1. uncharged aqueous species [SnF4(H2O)2], octahedral coordination, spin singlet: ωB97M-V/SMD//B3LYP-D4 with no outer waters Sn–F Wiberg bond index (min) 0.51, maximum Sn–F Wiberg bond index 0.52, Wiberg bond index for Sn–O(aqua) 0.34